Formula & Symmetry & Functional & Result \\
\hline
Ta₃Cr₃C & Fd-3m & r2SCAN meta-GGA & Ta 5d PDOS at EF (states/eV/Ta atom) 0.10; Cr 3d PDOS at EF (states/eV/Cr atom) 0.18; C 2p PDOS at EF (states/eV/C atom) 0.019 \\
La₃Mg₅ & Cmmm & r2SCAN meta-GGA & formation enthalpy -0.08 eV/atom \\
Rb₂KHTe & P4/mmm & r2SCAN with spin–orbit coupling & depth of the split-off band below the valence-band maximum 0.68 eV; spin splitting ΔEVB 0.00 meV; valence-band spin-splitting strength αv 0.00 eV Å; conduction-band spin splitting Δc 0.00 meV; spin-splitting coefficient α for conduction electrons 0.00 eV Å \\
ZnInF4 & P1 & r2SCAN meta-GGA & electron occupation of the 2p subshell per fluorine atom 5.7; occupied F 2p band centre relative to the VBM -4.14 eV \\